Calculated properties

formula	symmetry	system	measured	functional	remark	result
Al1 Sc1 Y1	No. 194	-	-	r²SCAN	the magnetic order is undecided	maximum atomic magnetic moment μ_max 0.18 Bohr magnetons; net magnetization 0.10 T; absolute DOS spin polarization at E_F 40 %; energy advantage of parallel spin alignment over the best alternative arrangement 1 meV per magnetic atom
α-SnS	Pnma	-	band gap 1.1 eV (herzenbergite, indirect)	HSE06	-	calculated energy gap 1.18 eV
Ni2 Pt3	No. 2	boron interstitial defect (B_i)	-	r²SCAN	-	interstitial boron binding energy -0.02 eV; excess volume of the cell with one added B atom over the pristine cell 7.2 Å³; B-induced change in net cell magnetic moment (one atom added) -2 Bohr magnetons
Ag1 Pd2 Se3	No. 164	-	-	HSE06	-	calculated energy gap 0.17 eV
YBiMgSe4	P2/m	-	-	r2SCAN+rVV10	-	calculated energy gap 1.29 eV
Os1 Rh1 Sc2	No. 225	-	-	r2SCAN+rVV10	-	K_0 168 GPa
In24TaAs7O56	C2	-	-	HSE06	-	calculated energy gap 2.62 eV
Bi1 In1 Te2	No. 160	-	-	PBEsol	-	shear modulus of elasticity 15 GPa; Young's modulus of elasticity 39 GPa
Ag2 Sc1 Sn1	No. 123	(111) surface plane	-	r²SCAN	-	E_surf 0.89 J/m2
TiIrO4	Cmmm	interstitial H	-	r²SCAN	-	interstitial hydrogen binding energy 0.51 eV; excess volume of the cell with one added H atom over the pristine cell 4.0 Å³; H-induced change in net cell magnetic moment (one atom added) 1.97 Bohr magnetons
Sr19Ga9N9	C2/m	-	-	r2SCAN+rVV10	the magnetic order is undecided	maximum atomic magnetic moment μ_max 0.15 Bohr magnetons; net magnetization 0.00 T; absolute DOS spin polarization at E_F 25 %; energy advantage of parallel spin alignment over the best alternative arrangement 1 meV per magnetic atom
Bi1 Ca1 O6 Sr1 Tb1	No. 4	-	-	r2SCAN+rVV10	-	formation energy from the elements -2.73 eV atom⁻¹
Ag3 Al8 Cs1 Cu4 Te16	No. 82	-	-	r²SCAN	-	formation energy from the elements -0.40 eV atom⁻¹
Ge2 K2 O5	No. 15	-	-	r2SCAN+rVV10	-	density ρ 3.25 g cm⁻³; energy relative to the most stable decomposition products 53 meV per atom; cohesive energy (E_coh) 4.62 eV atom⁻¹
In2HfF6	P-3m1	-	-	r2SCAN+rVV10, harmonic	-	softest optical mode frequency at the Γ point (r2SCAN, negative for an unstable mode) -23 cm⁻¹; highest Γ-point phonon frequency without LO-TO splitting (r2SCAN) 626 cm⁻¹; lowest cell-doubling phonon frequency (r2SCAN, negative if imaginary) -23 cm⁻¹; r2SCAN imaginary soft-mode frequency (most negative value, 0 if none) -23 cm⁻¹; highest frequency in the r²SCAN phonon dispersion 632 cm⁻¹
Cr3Si-type V3Ge	-	-	-	r²SCAN	the magnetic order is undecided	maximum atomic magnetic moment μ_max 0.12 Bohr magnetons; net magnetization 0.11 T; absolute DOS spin polarization at E_F 33 %; energy advantage of parallel spin alignment over the best alternative arrangement 1 meV per magnetic atom
O19 Sr7 W4	No. 12	-	-	r²SCAN	-	formation energy from the elements -2.96 eV atom⁻¹
Al1 Cu2 In1 S3 Se1	No. 1	zinc substituting for aluminum (ZnAl)	-	the study of a defect (r2SCAN, against HSE06's band edges)	-	defect formation energy at mid-gap under the most favorable growth conditions -0.07 eV; mid-gap defect formation energy minimised over sites and allowed chemical potentials -0.07 eV
tetragonal ZrO2	-	nickel interstitial defect (Ni_i)	-	the study of a defect (r2SCAN, against HSE06's band edges)	-	defect formation energy at mid-gap under the most favorable growth conditions 2.20 eV; ΔE_f of the interstitial (E_F at mid-gap, μ of the pure element) 2.20 eV
B2 FeCo	No. 221	-	FeCo (phase not stated): band gap 0 eV (metallic, no gap)	r²SCAN	-	calculated energy gap 0.00 eV
Na2PdF5	C2/c	-	-	r2SCAN+rVV10	-	formation energy from the elements -2.30 eV atom⁻¹
Cu2 Ge1 Hg1 S3 Se1	No. 8	-	-	r²SCAN	-	density ρ 5.78 g cm⁻³; energy relative to the most stable decomposition products 25 meV per atom; cohesive energy (E_coh) 3.29 eV atom⁻¹
Ba2 O8 Pb1 Sb2	No. 166	-	-	HSE06	-	K_HSE06 73 GPa; shear modulus (HSE06) 22 GPa; modulus of elasticity (HSE06) 60 GPa
Bi1 La1 O6 Sr2	No. 14	-	-	r²SCAN	-	density ρ 6.47 g cm⁻³; cohesive energy (E_coh) 5.28 eV atom⁻¹